crystal & space group & functional & result \\
\hline
C12H14Cl2 & P21/c & r²SCAN+rVV10 & d$_{NN}$(C–H) 1.09 Å; nearest-neighbour C–C distance 1.35 Å; d$_{NN}$(C–Cl) 1.73 Å \\
Ca$_2$CoF$_7$ & #62 & r²SCAN+U & d$_{NN}$(Co–F) 1.84 Å; d$_{NN}$(Ca–F) 2.27 Å \\
Sr$_3$Mg$_2$Cu$_2$P$_4$ & #164 & r²SCAN & d$_{NN}$(Cu–P) 2.42 Å; d$_{NN}$(Mg–P) 2.54 Å; d$_{NN}$(Sr–P) 3.11 Å \\
C$_7$H$_{12}$AgBrN$_2$O$_7$S & #2 & r²SCAN+rVV10 & d$_{NN}$(C–Br) 1.90 Å; d$_{NN}$(Ag–N) 2.15 Å \\
C20H16Br2Fe2 & P21/c & r²SCAN+rVV10 & d$_{NN}$(C–H) 1.08 Å; nearest-neighbour C–C distance 1.42 Å; d$_{NN}$(C–Br) 1.89 Å; d$_{NN}$(Fe–C) 2.00 Å \\
Ag4SnSb & P4mm & r²SCAN & d$_{NN}$(Ag–Sn) 2.80 Å; d$_{NN}$(Ag–Sb) 2.82 Å; nearest-neighbour Ag–Ag distance 2.90 Å \\
Mg$_6$PdAg$_2$ & #164 & r²SCAN & d$_{NN}$(Mg–Pd) 2.66 Å; d$_{NN}$(Mg–Ag) 2.79 Å \\
MnPO$_3$F·2H$_2$O & #2 & r²SCAN+U+rVV10 & d$_{NN}$(H–O) 0.97 Å; d$_{NN}$(P–O) 1.51 Å; d$_{NN}$(P–F) 1.58 Å; d$_{NN}$(Mn–O) 2.15 Å \\
K$_2$InTiBr$_6$ & #2 & r²SCAN+U+rVV10 & d$_{NN}$(Ti–Br) 2.56 Å; d$_{NN}$(In–Br) 3.13 Å; d$_{NN}$(K–Br) 3.27 Å \\
Bi$_3$O$_2$(PO$_4$)$_2$ & #2 & r²SCAN & d$_{NN}$(P–O) 1.53 Å; d$_{NN}$(Bi–O) 2.08 Å \\
indium phosphite & #176 & r²SCAN & d$_{NN}$(H–P) 1.40 Å; d$_{NN}$(P–O) 1.51 Å; d$_{NN}$(In–O) 2.08 Å \\
Zr$_2$Ni$_2$Cu$_2$GaAl & #115 & r²SCAN & d$_{NN}$(Ni–Al) 2.64 Å; d$_{NN}$(Zr–Ni) 2.64 Å; d$_{NN}$(Zr–Cu) 2.65 Å; d$_{NN}$(Cu–Ga) 2.66 Å \\
Sr2Pt7AlAs3 & I-4m2 & r²SCAN & d$_{NN}$(Pt–As) 2.44 Å; d$_{NN}$(Pt–Al) 2.74 Å; nearest-neighbour Pt–Pt distance 2.74 Å; d$_{NN}$(Sr–Pt) 3.15 Å \\
UCrP & #11 & r²SCAN & d$_{NN}$(Cr–P) 2.42 Å; nearest-neighbour U–U distance 2.54 Å \\
wurtzite zinc polonide & - & r²SCAN+rVV10 & d$_{NN}$(Zn–Po) 2.72 Å \\
AgAl$_2$ & #164 & r²SCAN & d$_{NN}$(Ag–Al) 2.76 Å \\
Y$_2$FeCuC & #123 & r²SCAN & d$_{NN}$(Fe–C) 1.85 Å; d$_{NN}$(Y–C) 2.47 Å; d$_{NN}$(Y–Cu) 3.08 Å \\
tin(II) iodide & #12 & r²SCAN+rVV10 & d$_{NN}$(Sn–I) 3.02 Å \\
Fe$_2$As$_2$O$_7$·2H$_2$O & #14 & r²SCAN+U & d$_{NN}$(H–O) 0.97 Å; d$_{NN}$(As–O) 1.66 Å; d$_{NN}$(Fe–O) 2.04 Å \\
MgAu$_3$Sn & #59 & r²SCAN & d$_{NN}$(Mg–Au) 2.71 Å; nearest-neighbour Au–Au distance 2.74 Å; d$_{NN}$(Au–Sn) 2.85 Å \\
Pd$_4$BiSe & #74 & r²SCAN & d$_{NN}$(Pd–Se) 2.57 Å; d$_{NN}$(Pd–Bi) 2.78 Å \\
CsNaPdAs$_2$ & #63 & r²SCAN+rVV10 & nearest-neighbour As–As distance 2.40 Å; d$_{NN}$(Pd–As) 2.51 Å; d$_{NN}$(Na–Pd) 2.99 Å; d$_{NN}$(Cs–As) 3.67 Å \\
YPt$_2$Al$_9$ & #141 & r²SCAN & nearest-neighbour Al–Al distance 2.59 Å; d$_{NN}$(Pt–Al) 2.59 Å; d$_{NN}$(Y–Al) 3.29 Å \\
BaCaNi$_2$Si$_2$ & #99 & r²SCAN+rVV10 & d$_{NN}$(Ni–Si) 2.27 Å; d$_{NN}$(Ca–Ni) 3.05 Å; d$_{NN}$(Ba–Si) 3.32 Å \\